Crystal; Case; Method; Remark; Energy change on co-adsorbing the two unreacted molecules (negative means bound) [eV]
single-silanol-terminated (101) surface of α-cristobalite SiO2 with a hydroxyl density of 4.9 nm⁻²; etch step (*O)SiF2(CH3) + HF(g) + NH3(g) → *OH + NH3(g) + SiF3(CH3)(g) (HF breaking the last Si-O back bond, with NH3 as the proton's relay), supercell cross-section 1.63 nm²; rev-vdW-DF2//r2SCAN+rVV10; "not checked against measurements; a proton is already shared or passed in the adsorbed state"; -1.72